monazite-type LaAsO4 (space group P2_1/c) was studied in r2SCAN shifted to the HSE06 gap, where its refractive index at 589 nm (along b) equals 1.85, its refractive index at 589 nm (nearly perpendicular to the ab plane) equals 1.86 and its refractive index at 589 nm (at 5° from a) equals 1.90.
Within r2SCAN+rVV10 shifted to the HSE06 gap, TlSbO3 (space group P6322) is found to have a refractive index at 589 nm (across c) of 2.17 and a refractive index at 589 nm (along c) of 2.13.